{"formula": "Ti₂MoAu", "sg": "Fm-3m, cubic", "xc": "BEEF-vdW", "theoretical energy gap [eV]": 0.0}
{"formula": "Ge3Ga3Sb3Se2S", "sg": "P31m", "xc": "r2SCAN+D3(BJ)-ATM", "remark": "doubtful", "direction-averaged optical dielectric constant": 10.16, "mean long-wavelength refractive index": 3.188}
{"formula": "Pb₂CdSnTe₄", "sg": "P4mm, tetragonal", "case": "(110) plane strained biaxially by -2.4%", "xc": "DFT-r2SCAN", "remark": "without LO-TO splitting", "highest phonon wavenumber at q = 0 (without LO–TO splitting) [cm-1]": 132}
{"formula": "TiRu₂Ge", "sg": "P4/mmm, tetragonal", "xc": "DFT-PBEsol", "remark": "without LO-TO splitting", "highest phonon wavenumber at q = 0 (without LO–TO splitting) [cm-1]": 263}
{"formula": "ScInAuAl", "sg": "Pmmm, orthorhombic", "case": "lattice parameters set to ScInGaAl values", "xc": "TM", "average DOS within approximately ±0.2 eV of the Fermi level [states/eV per atom]": 0.425}
{"formula": "Ga₃AlN₃As", "sg": "Pm, monoclinic", "case": "(001) plane strained biaxially by +1.2%", "xc": "LAK", "average DOS within approximately ±0.2 eV of the Fermi level [states/eV per atom]": 0.022}
{"formula": "ZrNbSi", "sg": "Ima2, orthorhombic", "case": "lattice parameters set to ZrWSi values", "xc": "DFT-r2SCAN", "average DOS within approximately ±0.2 eV of the Fermi level [states/eV per atom]": 0.540, "free-carrier plasma energy averaged over all directions [eV]": 4.004, "direction-averaged ρλ [10⁻¹⁶ Ω m²]": 14.00}
{"formula": "InSb₃N₂As₂", "sg": "P3m1, trigonal", "xc": "HSE12", "remark": "doubtful: it relaxed to a cell whose proportions differ from the given one's by over 8%", "theoretical minimum vertical band gap [eV]": 1.000, "directional harmonic mean hole mass ⟨1/m_h*⟩⁻¹ [m_e]": 0.208}
{"formula": "ZnWN₂", "sg": "P6₃/mmc, hexagonal", "xc": "DFT (LDA)", "remark": "doubtful: it includes the strain energy of another functional's geometry", "formation energy [eV atom⁻¹]": -0.6}
{"formula": "Hg3In3AsP2Se3", "sg": "Cm", "xc": "r2SCAN+rVV10", "remark": "doubtful: it includes the strain energy of another functional's geometry", "enthalpy of mixing ΔH_mix from the R3m end members HgInAsSe and HgInPSe [meV atom⁻¹]": 0.240}
{"formula": "Nb2SiC", "sg": "P63/mmc", "case": "on the lattice of Nb2GaC", "xc": "DFT-PBEsol", "electrical resistivity at 300 K [μΩ·cm]": 21}
{"formula": "β-NaS", "case": "(0001) plane strained biaxially by +1%", "xc": "DFT (LDA)", "E(ε) − E(0) [meV atom⁻¹]": 0.756, "average in-plane normal stress (+ tensile, − compressive) [GPa]": 0.831}
{"formula": "tausonite (SrTiO₃)", "xc": "DFT-r2SCAN", "remark": "doubtful: two programs disagree under PBEsol", "lowest q = 0 optical phonon frequency ν_opt (minus sign if imaginary) [cm-1]": -84.38}
{"formula": "Pb4CdS5", "sg": "R-3m", "xc": "DFT-PBEsol", "lowest q = 0 optical phonon frequency ν_opt (minus sign if imaginary) [cm-1]": 35.09}
{"formula": "SrCa₃Ga₂", "sg": "P4mm, tetragonal", "xc": "PBEsol+SOC", "theoretical energy gap [eV]": 0.0}
{"formula": "ScAuC₂", "sg": "Amm2, orthorhombic", "xc": "DFT-r2SCAN", "formation energy [eV atom⁻¹]": 0.2}